Simulation summary

Formula & Symmetry & Case & Theory & Remark & Energy relative to the Cm order with 58% unlike pairs [meV/atom] \\
\hline
Ta4Se3S5 & R3m & - & PET-MAD-S 1.6 (machine-learned potential) & doubtful: it includes the strain energy of another functional's geometry & 2.158 \\
Zn₃Hg₅Se₄Te₄ & Cm, monoclinic & P1 configuration, 50% heteroatomic pairs & PBEsol & - & 2.818 \\
HgZnSe₂ & Cm, monoclinic & - & r²SCAN & doubtful: it includes the strain energy of another functional's geometry & 20.34 \\
NaLi₃PtO₄ & P1, triclinic & - & PBEsol & - & 77.44 \\